Formula & Case & Theory & Remark & Adsorption energy (negative if bound) [eV] \\
\hline
NH3 adsorbed on amorphous SiO2 with 4.1 OH per nm² & coverage 0.69 per nm², intact & RPA@PBEsol//r²SCAN+rVV10 & the same calculation in CCSD(T)-corrected RPA+rSE missed its lab check; one small patch, and a learned potential made the glass; the surface is metastable, as it has a lower form & -0.72 \\